crystal & space group & case & functional & remark & result \\
\hline
HfCl$_{4}$ adsorption on OH- and H-covered Si(100)-2×1, one OH and one H per dimer, all OH on the same side of the row & - & molecularly adsorbed at 0.85 per nm² & RPBE-D3//r2SCAN+rVV10 & not checked against measurements & adsorption energy, negative when adsorption is favourable -0.87 eV \\
alpha-Si$_{3}$N$_{4}$ & P31c, trigonal & point defect Zn$_{\mathrm{Si}}$, 6c site, 4-fold coordinated by nitrogen, average site–N distance 1.73 Å & r²SCAN & this charge state isn't settled & nearest-neighbour Zn–N distance, charge state -4 1.92 Å; Zn displacement from the ideal lattice site, charge state -4 0.05 Å \\